Q: What does PBEsol on r2SCAN geometries give for an extra Li atom in hydrogenated amorphous carbon (a-C:H) with 36% H (charge 0, mean over cells) (remark: not checked against measurements; the glass is a bond-switching model; charge or spin leaves the guest in some cells)?
A: The energy barrier to migrate 10 Å from the most stable site is 1.25 eV.

Task: estimate the r²SCAN result for an extra Cu atom in amorphous GeS2 (charge +1, mean over cells) (remark: not checked against measurements; a learned potential made the glass; the guest binds to a flaw of the glass in some cells).
Answer: energy barrier to migrate 10 Å from the most stable site 0.74 eV